{"compound": "amorphous SiO2 film surface with an areal OH density of 4.1/nm²", "system": "reaction O-H* + NiCp2 → O-Ni(C5H5)* + CpH (NiCp2 = bis(cyclopentadienyl)nickel), slab cell with a surface area of 1.45 nm²", "method": "r²SCAN+rVV10", "remark": "this method missed its lab check on barriers; one patch of a glass that a learned potential made; the adsorbed and transition states count from slightly different forms of the surface; the reference surface relaxed to a lower form; the slab has a lower form", "E_a from the adsorbed state [eV]": 1.06}
{"compound": "TiN(111), with a full layer of O in the places of the next N, and H on one O in three, carrying the product of O-H* + MoCp2H2 → O-MoH(C5H5)2* + H2", "system": "reaction MoH(C5H5)2* + H2 → MoH2(C5H5)* + CpH, slab cell with a surface area of 0.93 nm²", "method": "RPBE//r²SCAN+rVV10", "remark": "not checked against measurements; from a constrained structure, not a true saddle; the precursor's own reaction is doubtful; the reference surface relaxed to a lower form", "E_a from the adsorbed state [eV]": 1.13, "transition-state energy relative to the separated reactants [eV]": 1.19}
{"compound": "hydroxylated monoclinic HfO2(-111) surface with 2.3 terminal and 2.3 bridging OH groups per nm²", "system": "reaction MoOCl4 → MoOCl3* + Cl*, slab cell with a surface area of 1.31 nm²", "method": "HSE06-D3(BJ)//r²SCAN+rVV10", "remark": "r2SCAN+rVV10 missed its lab check on barriers; a higher saddle may lie on the way; a lower path may exist; includes a surface proton's move; other bonds change too; the adsorbed molecule has a nearly broken bond", "E_a from the adsorbed state [eV]": 0.56}